{"formula": "HZO", "sg": "Pc, monoclinic", "case": "F-C pair (F_O–C_O), polar orthorhombic phase, Hf and Zr in alternate (001) planes, charge -2, spin 1/2, on the O site with 1 Hf and 2 Zr at a mean 2.11 Å and the O site with 2 Hf and 2 Zr at a mean 2.19 Å, about C1 symmetry, nucleus: F with 2 Zr at 2.14 to 2.37 Å and 1 Hf at 2.27 Å, part of the defect, 2.14 Å from the atom with the most spin", "xc": "DD-PBE0 on HSE06 geometries", "Fermi contact hyperfine constant for ¹⁹F [MHz]": -2.83, "anisotropic ¹⁹F hyperfine constant b (A∥ = a + 2b) [MHz]": 9.65, "net unpaired spin inside the atomic Voronoi polyhedron [electrons]": 0.017}
{"formula": "rutile germanium dioxide", "sg": "P4₂/mnm, tetragonal", "case": "vacancy-F pair (V_O–F_O), charge 0, spin 1/2, about C2v symmetry, nucleus: F with 1 Ge at 1.82 Å, part of the defect, 2.18 Å from the atom with the most spin", "xc": "PBEsol on HSE06 geometries", "remark": "in a test radical the isotropic part was over 25% off the all-electron value", "Fermi contact hyperfine constant for ¹⁹F [MHz]": -20.3, "anisotropic ¹⁹F hyperfine constant b (A∥ = a + 2b) [MHz]": 60.3}
{"formula": "rutile (titanium dioxide)", "case": "F-Al pair (F_O–Al_Ti), charge -1, spin 1/2, about C1 symmetry, nucleus: F with 1 Al at 1.91 Å and 2 Ti at 2.18 to 2.20 Å, part of the defect, 4.44 Å from the atom with the most spin", "xc": "HSE06", "remark": "in a test radical the isotropic part was over 25% off the all-electron value", "Fermi contact hyperfine constant for ¹⁹F [MHz]": -0.69, "anisotropic ¹⁹F hyperfine constant b (A∥ = a + 2b) [MHz]": 0.44}
{"formula": "zircon (ZrSiO₄)", "case": "La-F pair (La_Zr–F_O), charge +1, spin 1/2, about C1 symmetry, nucleus: F with 1 Si at 1.65 Å, 1 La at 2.41 Å and 1 Zr at 2.48 Å, part of the defect, 5.44 Å from the atom with the most spin", "xc": "HSE06", "remark": "the defect's images may have set the spin's place; in a test radical the isotropic part was over 25% off the all-electron value", "Fermi contact hyperfine constant for ¹⁹F [MHz]": -0.10, "anisotropic ¹⁹F hyperfine constant b (A∥ = a + 2b) [MHz]": 0.42}
{"formula": "hexagonal lanthanum oxide", "case": "N-F pair (N_O–F_O), charge -1, spin 1/2, on the O site with 6 La at a mean 2.73 Å and the O site with 4 La at a mean 2.39 Å, about Cs symmetry, nucleus: F with 6 La at 2.73 to 2.87 Å and 5 O at 3.02 to 3.10 Å, part of the defect, 5.04 Å from the atom with the most spin", "xc": "PBEsol on HSE06 geometries", "remark": "this charge is never the stable one; the defect's images may have set the spin's place; in a test radical the isotropic part was over 25% off the all-electron value", "Fermi contact hyperfine constant for ¹⁹F [MHz]": -0.82, "anisotropic ¹⁹F hyperfine constant b (A∥ = a + 2b) [MHz]": 1.09}
{"formula": "wurtzite GaN", "sg": "P63mc", "case": "F on N's site next to In on Ga's site, charge +1, spin 1/2, about Cs symmetry, nucleus: F with 3 Ga at 2.06 to 2.10 Å, part of the defect, 2.56 Å from the atom with the most spin", "xc": "PBEsol on HSE06 geometries", "remark": "this charge is never the stable one; in a test radical the isotropic part was over 25% off the all-electron value", "Fermi contact hyperfine constant for ¹⁹F [MHz]": 1470, "anisotropic ¹⁹F hyperfine constant b (A∥ = a + 2b) [MHz]": 99.8}
{"formula": "monoclinic hafnium oxide", "case": "Sc-F pair (Sc_Hf–F_O), charge +1, spin 1/2, on the O site with 3 Hf at a mean 2.08 Å, about C1 symmetry, nucleus: F with 2 Hf at 2.15 to 2.27 Å and 1 Sc at 2.19 Å, part of the defect, 2.78 Å from the atom with the most spin", "xc": "PBEsol on HSE06 geometries", "remark": "in a test radical the isotropic part was over 25% off the all-electron value", "Fermi contact hyperfine constant for ¹⁹F [MHz]": 2.16, "anisotropic ¹⁹F hyperfine constant b (A∥ = a + 2b) [MHz]": 12.4}
{"formula": "4H-SiC", "sg": "P63mc", "case": "F on C's site next to Sc on Si's site, 4H polytype, charge +1, spin 1/2, on the hexagonal site of C and the quasi-cubic site of Si, about Cs symmetry, nucleus: F with 2 Si at 1.88 to 1.89 Å and 1 Sc at 2.12 Å, part of the defect, 2.66 Å from the atom with the most spin", "xc": "r2SCAN on HSE06 geometries", "remark": "in a test radical the isotropic part was over 25% off the all-electron value", "Fermi contact hyperfine constant for ¹⁹F [MHz]": 817, "anisotropic ¹⁹F hyperfine constant b (A∥ = a + 2b) [MHz]": 83.7}
{"formula": "monoclinic zirconia", "sg": "P2₁/c, monoclinic", "case": "F-Cl pair (F_O–Cl_O), charge +1, spin 1/2, on the O site with 3 Zr at a mean 2.09 Å and the O site with 3 Zr at a mean 2.09 Å, about C1 symmetry, nucleus: F with 3 Zr at 2.17 to 2.30 Å, part of the defect, 2.3 Å from the atom with the most spin", "xc": "r2SCAN on HSE06 geometries", "remark": "in a test radical the isotropic part was over 25% off the all-electron value", "Fermi contact hyperfine constant for ¹⁹F [MHz]": 22.8, "anisotropic ¹⁹F hyperfine constant b (A∥ = a + 2b) [MHz]": 14.4}